First-principles data

| Crystal | Space group | Theory | Remark | Formation energy [eV/atom] |
|---|---|---|---|---|
| TaZrMoS6 | No. 156 | DFT-LDA | doubtful: it includes the strain energy of another functional's geometry | -1.2 |